First-principles data

Compound  Case  Method  Remark  Mean electrostatic potential at layer 2's atoms minus layer 1's (from the bottom) [mV]  Mean electrostatic potential at layer 3's atoms minus layer 2's (from the bottom) [mV]  Mean electrostatic potential at layer 4's atoms minus layer 3's (from the bottom) [mV]  Mean electrostatic potential at layer 5's atoms minus layer 4's (from the bottom) [mV]  Mean electrostatic potential at layer 6's atoms minus layer 5's (from the bottom) [mV]
MoS2 6-layer with stacking sequence AbA/BcB/AbA/CaC/AbA/BcB  stacking sequence read from the bottom up, capital letters denote anions  HSE06 on r²SCAN+rVV10 geometries  not checked against measurements  -42.3  50.7  50.9  -50.9  -56.7